DFT results

Zr5Ti3N8 (space group P2/m), neutral Ti vacancy (site 1 of 3), 32-atom cell; hybrid DFT (HSE06); density of states within about 0.4 eV of the Fermi level 0.259 states/eV per atom
ZrSc7Pt4Zn2 (space group R-3m), widely separated impurity pair; DFT (PBEsol); density of states within about 0.4 eV of the Fermi level 0.786 states/eV per atom; interaction energy of the pair (negative for attraction) 0.004 eV
YPd6Ga4 (space group P-6m2), Cd substituting for Ga (9-fold site), 1 in 12; DFT (PBEsol); density of states within about 0.4 eV of the Fermi level 0.401 states/eV per atom
niobium(IV) selenide (NbSe2) (space group P63/mmc), Hf(Nb) center (site 1 of 2), 1 in every 12 substituted; HSE06+D3(BJ); density of states within about 0.4 eV of the Fermi level 0.473 states/eV per atom
Pd2Cd3In3 (space group Amm2); WC; density of states within about 0.4 eV of the Fermi level 0.316 states/eV per atom
WMo2Pt (space group Amm2); DFT (PBEsol); density of states within about 0.4 eV of the Fermi level 0.824 states/eV per atom
Ti6Rh7Al16 (space group Fm-3m); LAK; density of states within about 0.4 eV of the Fermi level 0.525 states/eV per atom
titanium(III) nitride (TiN); PBEsol+SOC; density of states within about 0.4 eV of the Fermi level 0.416 states/eV per atom
Nb4Cu3 (space group Cmmm), Pt substituting for Cu, 1 in 12; hybrid DFT (HSE06); density of states within about 0.4 eV of the Fermi level 0.692 states/eV per atom
V2Al3 (space group P4/m), Cd(Al) center (next to 6 Al and 6 V), 1 in every 18 substituted; HSEsol; density of states within about 0.4 eV of the Fermi level 0.419 states/eV per atom
HfTa5C6 (space group P4/mmm), B(C) center (site 3 of 4), 1 in every 24 substituted; SOGGA; density of states within about 0.4 eV of the Fermi level 0.293 states/eV per atom
TaPdNiTe3, Va(Te) (q = 0) center (next to 3 Pd and 1 Ta) in a sheet, supercell size: 36 atoms; hybrid DFT (HSE06); density of states within about 0.4 eV of the Fermi level 0.223 states/eV per atom
MoIr7 (space group Fm-3m); HISS; density of states within about 0.4 eV of the Fermi level 0.535 states/eV per atom
BaPdAuGe2 (space group Cmme), K(Ba) center, 1 in every 6 substituted; r2SCAN+SOC; density of states within about 0.4 eV of the Fermi level 0.475 states/eV per atom
D022 NbPd3 (space group I4/mmm); PBEsol+SOC; density of states within about 0.4 eV of the Fermi level 0.516 states/eV per atom
Y2PtAl6Ge4 (space group R-3m), As(Ge) center (7-fold site), 1 in every 16 substituted; hybrid DFT (HSE06); density of states within about 0.4 eV of the Fermi level 0.216 states/eV per atom
Ta4AlGe (space group I422), Ta(Ge) (q = 0) center, supercell size: 24 atoms; r2SCAN+SOC; density of states within about 0.4 eV of the Fermi level 0.665 states/eV per atom
Y3Sc2SiTe5 (space group C2/m); BEEF-vdW; density of states within about 0.4 eV of the Fermi level 0.322 states/eV per atom
V4InC2Sb (space group P-6m2), Hg substituting for In, 1 in 4; N12; density of states within about 0.4 eV of the Fermi level 0.830 states/eV per atom
Sc5BiTe4 (space group C2/m); r2SCAN+SOC; density of states within about 0.4 eV of the Fermi level 0.727 states/eV per atom
HfTiAl4 (space group F-43m); SCAN+rVV10; density of states within about 0.4 eV of the Fermi level 0.379 states/eV per atom
Ca2Ag4ZnAl3 (space group P-4m2); DFT (r2SCAN); density of states within about 0.4 eV of the Fermi level 0.483 states/eV per atom
Pt5PdTe12 (space group C2/m); r2SCAN+rVV10; density of states within about 0.4 eV of the Fermi level 0.360 states/eV per atom
NdFe4Al8 (space group I4/mmm), neutral Fe-on-Al antisite (14-fold site), 26-atom cell; DFT (PBEsol); density of states within about 0.4 eV of the Fermi level 1.050 states/eV per atom; spin polarisation near the Fermi level 18.19 %; net spin moment of the cell 19.8 μB; largest spin moment on one atom 2.867 μB
PtIn2 (space group Fm-3m), Ga substituting for In, 6.25% Ga; DFT (PBEsol); density of states within about 0.4 eV of the Fermi level 0.415 states/eV per atom
AlGa7P4As4 (space group P-1); DFT (PBEsol); density of states within about 0.4 eV of the Fermi level 0.376 states/eV per atom; highest zone-centre vibration of the computed cell 301.7 cm⁻¹; energy of mixing from Al2PAs and Ga2PAs in the C2/m structure 5.643 meV/atom
indium(II) telluride (InTe) (space group Fm-3m); PBEsol+SOC; density of states within about 0.4 eV of the Fermi level 0.455 states/eV per atom
Cr3Ni5 (space group Cmmm), Cu(Ni) center (site 1 of 3), 1 in every 20 substituted; DFT (r2SCAN) (remark: doubtful); density of states within about 0.4 eV of the Fermi level 1.038 states/eV per atom; spin polarisation near the Fermi level 18.99 %; net spin moment of the cell 17 μB; largest spin moment on one atom 2.738 μB
MnPt14Pd (space group P4/mmm); DFT (PBEsol); density of states within about 0.4 eV of the Fermi level 1.329 states/eV per atom; spin polarisation near the Fermi level 8.89 %; largest spin moment on one atom 3.723 μB
TiNbGaC (space group P-6m2), Va(Ga) (q = 0) center (next to 6 Ga and 6 Ti), supercell size: 32 atoms; r2SCAN+SOC; density of states within about 0.4 eV of the Fermi level 0.386 states/eV per atom
V2CuAl (space group P4/mmm), Al(V) (q = 0) center, supercell size: 32 atoms; DFT (r2SCAN); density of states within about 0.4 eV of the Fermi level 0.707 states/eV per atom
V3B2 (space group P4/mbm), F(B) center, 1 in every 12 substituted; hybrid DFT (HSE06); density of states within about 0.4 eV of the Fermi level 0.270 states/eV per atom